Simulation summary

When scandium at the coincidence-lattice interface between the (110) face of Mo and the (001) face of TiN (most stable site, one solute atom per 0.84 nm², matched at 12:10 surface cells, rotated by 26.2°, TiN strained by -1.9% and -4.1%) is calculated with r²SCAN (remark: an idealized interface, with no sites tried inside the TiN), the shortest Sc-N distance from the solute is 2.22 Å, the shortest Sc-Mo distance from the solute is 2.64 Å, the shortest Sc-Ti distance from the solute is 2.88 Å, the Bader charge of the Sc solute is 1.43 e, the Hirshfeld magnetic moment of the Sc solute is 0.00 μB and the Voronoi volume of the Sc solute is 17.9 Å³.